Relaxed structures from a DFT study of Zn on Hf's site near the interface of amorphous HfO2 on amorphous InGaZn4O7

They can include metastable forms and reference structures, such as a clean host or a free molecule. Learned potentials proposed many of the starting structures, and made any amorphous part.

A periodic cell (Ga22Hf79In22O314Zn89, charge +1, net moment 1 μB), relaxed in HSE06:
526
Lattice="11 11 0 -11 11 0 0 0 26.5684" pbc="T T T"
O -6.619 8.622 0.028
O 5.165 8.708 0.229
O 0.049 7.146 0.609
O 2.927 17.495 0.57
O -0.074 18.187 0.558
O 3.08 6.753 0.664
In 1.446 2.528 0.85
In 1.476 13.596 0.8
O 6.228 8.513 0.949
O -4.228 8.933 0.874
O -1.261 9.494 0.89
O 9.469 9.517 0.882
Zn 0.157 10.82 1.01
Zn -0.072 21.848 0.958
Zn -3.67 7.059 1.109
Zn 6.087 12.792 1.139
Zn -3.551 17.712 1.123
Zn -8.222 8.429 1.236
O -9.221 10.043 1.162
O 1.928 9.991 1.283
O -4.907 16.374 1.338
O 1.456 4.526 1.435
O -4.873 5.491 1.374
O -5.894 10.936 1.449
Zn 3.471 11.21 1.431
Zn -5.077 12.715 1.359
O 1.295 15.541 1.397
In 7.615 10.422 1.566
In -3.02 10.46 1.563
Zn 2.72 8.378 1.755
Zn 4.374 17.102 1.868
O -0.154 1.606 2.007
Zn 4.441 6.073 2.028
O 5.33 11.092 1.967
O -0.091 12.586 1.998
Zn -7.747 11.06 2.063
Zn -0.851 7.887 2.209
O 7.828 12.399 2.216
Zn -0.913 18.983 2.2
O -3.146 12.374 2.278
O 2.695 12.853 2.349
Zn -5.491 9.184 2.429
O -8.419 12.846 2.468
O -5.59 14.048 2.627
O -2.148 4.087 2.709
Zn -4.14 4.273 2.733
O -6.849 7.885 2.731
O 5.476 13.929 2.735
O -2.128 15.056 2.696
Zn -4.109 15.208 2.74
O -2.544 18.074 2.681
Ga -1.729 2.324 2.761
O -2.591 7.218 2.786
Ga -1.672 13.309 2.767
O 4.157 7.815 2.963
Zn 1.455 5.155 3.214
Zn 1.398 16.205 3.158
Zn 5.325 9.253 3.411
O 7.169 9.679 3.462
O 3.462 5.38 3.614
O -4 9.935 3.555
In 3.665 14.355 3.643
O 3.428 16.497 3.55
Zn 0.955 1.838 3.717
O 0.093 6.473 3.678
Zn 5.3 12.002 3.708
Zn 1.065 12.765 3.657
In -7.284 14.17 3.716
O 0.083 17.485 3.695
O -0.769 9.141 3.925
O -7.078 10.583 3.934
O -0.705 20.142 3.927
In -2.015 5.674 4.134
In -1.992 16.66 4.122
O 4.137 10.52 4.33
O 1.661 14.543 4.314
O 1.695 3.526 4.415
Zn -2.84 8.662 4.441
Zn -5.281 11.227 4.369
Ga 3.677 18.176 4.438
O -1.063 1.851 4.499
O 2.133 8.346 4.549
O -1.028 12.83 4.495
O -3.978 4.864 4.624
Zn 8.295 8.758 4.649
O -3.954 15.842 4.62
O 2.192 19.35 4.621
Ga 3.517 6.948 4.721
Zn -0.883 10.913 4.731
Zn 10.146 10.925 4.722
Ga 0.355 7.923 4.798
Ga 0.412 18.908 4.8
O -9.742 11.31 5.105
O 1.282 11.284 5.077
O -6.051 13.069 5.079
O 4.759 13.278 5.142
Ga 2.705 9.991 5.237
Ga -8.271 10.057 5.168
Zn -4.682 14.343 5.525
O -5.95 7.447 5.595
O 5.045 7.424 5.647
Zn 6.273 14.396 5.573
O -2.757 7.17 5.679
O -2.742 18.145 5.677
Zn 1.012 4.666 5.896
O -0.988 4.946 5.859
Zn 0.99 15.625 5.88
O -1.01 15.906 5.856
Zn -1.477 3.045 6.094
Zn -4.524 6.167 6.071
O -2.123 10.377 6.116
O 8.871 10.352 6.085
Zn -1.453 14.007 6.082
Zn -4.513 17.139 6.059
O 2.401 6.077 6.226
O -4.997 10.85 6.348
O 2.238 16.992 6.407
O 5.987 10.814 6.517
O 0.068 7.899 6.601
O 0.025 18.905 6.582
Ga 1.161 1.349 6.663
Zn -5.662 8.993 6.749
Zn 5.347 8.999 6.749
Zn 4.649 12.181 6.722
Ga 1.178 12.304 6.65
O -3.25 13.395 6.733
O 7.727 13.399 6.706
Zn -6.361 12.262 6.794
O 0.434 2.994 6.92
O 3.192 9.377 6.947
O -7.638 9.62 6.86
Ga -3.334 11.488 6.936
Ga 7.646 11.478 6.924
O 0.464 13.95 6.906
O -5.644 15.546 6.909
O 5.37 15.616 6.954
In -1.564 6.541 7.34
In -1.557 17.515 7.327
Zn -0.843 9.541 7.388
O 2.835 12.035 7.4
O -8.186 12.168 7.44
Zn -0.824 20.55 7.39
Zn 3.689 5.28 7.533
Zn 3.647 16.254 7.51
Zn 1.978 7.679 7.59
O 0.075 0.292 7.71
O 0.088 11.269 7.713
Zn 1.831 18.487 7.671
O -3.328 5.482 8.048
O -3.347 16.484 8.026
O -4.693 8.306 8.34
O 6.339 8.296 8.36
In -4.424 14.651 8.434
Ga -8.338 10.437 8.466
Ga 2.63 10.421 8.51
O -5.768 13.022 8.504
O 5.226 13.018 8.472
In 6.56 14.653 8.456
Zn 0.63 3.88 8.725
O -0.305 5.578 8.74
O -3.333 11.235 8.744
O 7.762 11.255 8.746
Zn 0.651 14.871 8.706
O -0.281 16.584 8.732
O -1.651 8.369 8.759
O -1.613 19.368 8.763
O 1.441 20.064 8.803
O 2.6 4.146 8.906
O 3.461 6.881 8.858
O 1.403 9.079 8.901
O 2.61 15.106 8.935
O 3.449 17.872 8.9
Zn -7.698 13.342 9.212
Zn 3.333 13.317 9.206
Ga 0.246 0.903 9.449
Ga 0.24 11.906 9.446
Zn -6.39 8.327 9.458
Zn 4.634 8.333 9.464
Zn 5.756 11.501 9.533
In -4.258 6.442 9.622
O -6.812 10.23 9.601
O 4.183 10.229 9.602
Zn -5.271 11.535 9.62
In -4.253 17.449 9.619
O -0.289 2.576 9.825
In -3.337 9.33 9.804
In 7.703 9.331 9.797
O -8.959 11.73 9.839
O 2.038 11.768 9.84
O -0.313 13.582 9.802
O -5.655 15.897 10.039
O 5.358 15.887 10.062
In -0.126 8.927 10.317
In -0.063 19.927 10.3
O -0.909 10.88 10.39
O 10.141 10.852 10.407
Zn -2.745 12.339 10.43
Zn 8.243 12.339 10.435
O -3.642 14.109 10.41
O 7.363 14.11 10.42
In 3.303 5.505 10.47
Ga -0.73 5.908 10.471
In 3.314 16.478 10.478
Ga -0.718 16.912 10.463
O -4.939 7.985 10.848
O -2.572 6.113 10.9
O 6.064 7.981 10.861
O -2.563 17.109 10.884
O -6.94 13.082 11.04
O 0.48 7.127 11.111
O -4.107 10.982 11.095
O 6.881 10.971 11.061
O 4.069 13.084 11.051
O 0.52 18.12 11.079
Zn -5.44 14.342 11.365
Zn 5.573 14.323 11.385
O -2.092 8.874 11.494
In -7.667 10.969 11.535
In 3.344 10.987 11.537
O -2.074 19.863 11.493
Zn -2.577 4.257 11.641
Zn -2.573 15.255 11.634
O -0.577 4.541 11.717
O -0.575 15.548 11.711
Zn -0.234 2.612 11.782
Zn -0.232 13.62 11.761
O -9.391 9.791 11.944
O 3.696 6.941 12.038
O 1.602 9.831 11.952
O 2.307 4.602 12.093
O 2.298 15.605 12.1
O 3.723 17.898 12.089
Zn 2.042 7.977 12.159
Zn 9.425 10.608 12.246
Zn 2.066 18.942 12.175
Zn -1.596 10.626 12.25
O -1.924 12.605 12.297
O 9.076 12.586 12.293
Zn -8.252 13.664 12.411
Zn 2.746 13.673 12.404
Zn -2.699 18.379 12.545
Zn -2.69 7.38 12.555
Ga -5.825 7.946 12.564
Ga 5.162 7.951 12.56
O -6.285 9.729 12.589
O 4.715 9.741 12.595
Zn -4.634 10.789 12.948
Zn 6.378 10.787 12.923
O 1.024 1.829 12.991
O 1.02 12.844 12.976
Zn 0.545 5.464 13.073
Zn 0.557 16.448 13.075
O -5.859 15.009 13.173
O 5.153 15.014 13.184
O -4.455 7.039 13.429
O 6.535 7.028 13.417
O -7.26 11.936 13.459
O 3.729 11.948 13.464
O -2.812 4.099 13.569
Zn 3.474 5.089 13.647
O -2.818 15.104 13.564
Zn 3.487 16.116 13.639
Zn -9.944 10.861 13.702
Zn 1.047 10.869 13.688
O 1.395 7.131 13.775
O -4.456 12.619 13.793
O 6.545 12.618 13.773
O 1.4 18.119 13.79
O -1.441 6.662 13.89
O -0.804 9.979 13.881
Ga -2.729 13.276 13.867
Ga 8.274 13.27 13.864
O -1.445 17.66 13.882
O -0.785 20.974 13.884
Zn -4.499 5.092 13.978
Zn -4.511 16.086 13.973
Zn -0.254 8.131 14.337
O -3.834 9.603 14.296
O 7.178 9.594 14.272
Zn -0.248 19.12 14.33
O 2.956 3.191 14.417
O 2.962 14.207 14.407
O -0.059 4.277 14.648
Zn -6.921 10.263 14.617
Zn 4.074 10.266 14.601
O -0.069 15.27 14.641
O 4.514 8.202 14.727
Hf -6.188 13.233 14.687
Hf 4.813 13.244 14.676
O -6.483 8.216 14.75
O -8.811 9.736 14.913
O 2.185 9.733 14.897
Hf 1.133 2.692 14.998
Hf 1.14 13.696 14.98
O -1.701 12.534 15.195
O 9.322 12.54 15.185
Hf -1.72 16.258 15.345
Hf -1.71 5.262 15.359
Hf 2.573 7.718 15.41
Hf -2.258 10.339 15.382
Hf 8.748 10.332 15.368
Hf 2.583 18.722 15.433
O 3.099 5.758 15.451
Hf 6.512 7.85 15.506
Hf -4.488 7.856 15.532
O 3.111 16.765 15.462
O -3.724 5.902 15.615
O -10.02 11.863 15.623
O 0.972 11.866 15.599
O -3.729 16.899 15.609
O -6.228 11.7 16.035
O 4.772 11.695 16.015
O -5.883 14.778 16.046
O -2.527 8.357 16.12
O 5.11 14.772 16.055
O -2.519 19.35 16.095
O -2.789 3.771 16.249
O 0.644 7.955 16.16
O -2.804 14.769 16.247
O 0.647 18.963 16.162
O 7.532 11.483 16.513
O -0.75 10.005 16.622
O -3.467 11.473 16.558
O -0.759 21.012 16.636
O 1.839 3.309 16.824
O 1.835 14.312 16.805
Hf -9.693 10.28 16.879
Hf 1.309 10.277 16.855
O -5.592 6.583 17.026
O 5.392 6.565 17.007
O -5.119 9.115 17.022
O 5.887 9.105 16.992
Hf 3.388 4.63 17.129
O -1.172 6.037 17.141
Hf 3.396 15.622 17.128
O -1.179 17.029 17.131
O -8.098 8.761 17.212
O 2.897 8.764 17.185
Hf -2.27 13.07 17.237
Hf 8.739 13.064 17.227
Hf -4.391 4.731 17.377
Hf -4.406 15.717 17.367
Hf -0.91 19.043 17.447
Hf -0.905 8.051 17.465
Hf 5.855 11.075 17.643
Hf -5.15 11.079 17.678
O -0.736 3.516 18.074
O -9.056 11.686 18.111
O 1.96 11.689 18.07
O -0.74 14.506 18.063
Hf -6.507 7.937 18.192
Hf 4.479 7.935 18.156
O -0.83 1.041 18.302
O 2.979 6.224 18.322
O -0.84 12.034 18.295
O 7.255 13.878 18.329
O 2.997 17.22 18.334
O -3.742 13.888 18.351
Hf 0.917 2.302 18.529
Hf 0.924 13.288 18.499
O -6.112 15.259 18.503
O 4.905 15.282 18.509
O 0.331 9.402 18.645
O 0.318 20.384 18.656
O -3.301 5.829 18.762
O -3.304 16.845 18.761
O -2.242 8.678 18.93
O 4.742 9.878 18.946
O -2.256 19.666 18.897
O -6.267 9.887 18.98
O -3.489 11.313 19.015
O 7.534 11.312 18.958
O 2.328 3.8 19.229
Hf -1.429 5.101 19.19
O -5.913 12.493 19.225
O 5.105 12.486 19.189
O 2.342 14.788 19.191
Hf -1.414 16.087 19.181
O 0.317 17.838 19.343
O 0.321 6.871 19.353
Hf -1.626 10.613 19.584
Hf 9.374 10.6 19.561
O -5.355 7.43 19.849
O 5.611 7.379 19.796
Hf 1.871 5.693 20.077
Hf -6.813 14.221 20.093
Hf 4.2 14.22 20.079
Hf 1.872 16.665 20.068
Hf -3.342 18.593 20.189
Hf -3.316 7.671 20.291
Hf -3.781 12.993 20.33
Hf 7.22 12.987 20.281
O -2.342 3.636 20.374
Hf 1.076 8.787 20.369
O -2.332 14.639 20.402
Hf 1.066 19.742 20.373
O 0.637 2 20.541
Hf 4.367 10.964 20.536
O 0.645 12.965 20.5
O 2.757 7.582 20.633
O -8.587 10.26 20.642
O 2.409 10.324 20.595
Hf -6.634 10.968 20.577
O -0.036 4.689 20.745
O -0.037 15.645 20.717
O 2.754 18.538 20.658
O 8.983 12.117 20.835
O -1.983 6.4 20.936
O -1.997 12.137 20.856
O -1.991 17.381 20.911
O -0.115 10.339 21.056
O -5.099 14.424 21.108
O 5.904 14.384 21.122
O -0.112 21.332 21.055
O 3.597 5.023 21.18
O -7.674 12.649 21.204
O 3.366 12.669 21.167
O 3.531 15.919 21.236
O -2.609 9.524 21.313
O 8.382 9.505 21.274
O -4.821 11.515 21.423
O 6.207 11.465 21.352
Hf -0.943 13.737 21.546
Hf -0.999 2.729 21.578
Hf 4.704 7.367 21.636
Hf -6.272 7.394 21.693
O 4.753 9.409 21.834
O -6.232 9.439 21.893
Hf -9.435 11.69 21.852
Hf 1.624 11.749 21.872
O 6.757 7.907 22.052
O -0.017 7.991 22.094
O -0.048 18.965 22.066
O -4.233 7.974 22.158
O 1.376 16.905 22.323
Hf -0.723 5.885 22.437
O 1.424 5.973 22.362
Hf -0.793 16.892 22.455
Hf 6.696 9.956 22.555
O -5.21 5.901 22.665
O 5.72 5.886 22.691
Hf -4.335 10.031 22.686
O -3.17 13.511 22.679
O 7.897 13.553 22.678
O -0.175 1.181 22.943
Hf -1.034 9.881 22.882
O 1.636 14.087 22.858
Hf -1.065 20.855 22.87
O 1.578 9.774 23.013
O -0.136 12.099 22.995
Hf -4.445 15.066 22.965
Hf 6.524 15.066 22.968
O 1.827 3.334 23.052
O -9.523 9.731 23.09
Hf 2.815 15.559 23.125
O -0.649 3.944 23.193
Hf 3.049 4.765 23.151
O -0.725 14.935 23.196
O 3.555 7.184 23.333
O -2.729 16.5 23.437
O 3.579 18.392 23.361
O -2.668 5.488 23.454
Hf 1.569 7.773 23.471
Hf 1.537 18.689 23.466
O -2.667 10.871 23.593
O 8.269 10.853 23.555
O -6.345 14.493 23.638
O 4.571 14.573 23.634
O -2.08 8.267 23.843
O 2.562 11.919 23.775
O -8.712 11.984 23.811
O -2.176 19.273 23.779
Hf -3.82 7.086 24.11
Hf 7.097 7.1 24.058
O 5.706 11.896 24.074
O -5.254 11.585 24.21
O 5.947 8.85 24.327
Hf 0.558 2.502 24.478
O -4.859 8.9 24.473
Hf 0.445 13.499 24.505
O -0.071 17.745 24.49
O 0.119 6.772 24.579
Hf -3.274 12.496 24.638
Hf 7.765 12.507 24.589
O -0.096 9.63 24.811
Hf -6.987 12.879 24.807
Hf 4.099 12.956 24.848
O 2.414 16.723 24.77
O -0.313 20.746 24.84
Zn -1.86 4.156 24.875
Zn -1.907 15.155 24.894
O 2.661 5.665 24.993
Hf 1.903 10.496 25.024
O -3.829 14.578 24.965
O 7.136 14.57 24.952
O -1.481 2.163 25.111
Hf -9.213 10.433 25.107
O -1.493 13.109 25.136
O 2.482 8.56 25.214
O 5.65 6.123 25.289
O -5.357 6.172 25.28
O 2.079 19.384 25.299
Hf -7.083 7.153 25.401
Hf 4.004 7.192 25.434
Zn 5.569 10.422 25.489
O 2.323 14 25.467
O 2.403 2.882 25.623
O 0.021 4.164 25.744
Hf -1.1 8.095 25.701
O -7.333 11.017 25.693
O -0.078 15.169 25.728
Hf -1.196 19.146 25.668
O -2.745 6.954 25.943
O -2.902 18.117 25.938
O 0.742 0.946 26.04
Hf -5.436 10.188 25.999
O 3.702 11.158 25.959
O 0.834 11.947 26.031
Zn -5.162 15.329 26.234
Zn 5.911 15.459 26.236
O -3.735 11.391 26.323
O 7.115 11.384 26.3
O -5.91 13.538 26.339
Hf 1.048 16.723 26.332
Hf 1.152 5.665 26.386
O 4.993 13.752 26.449
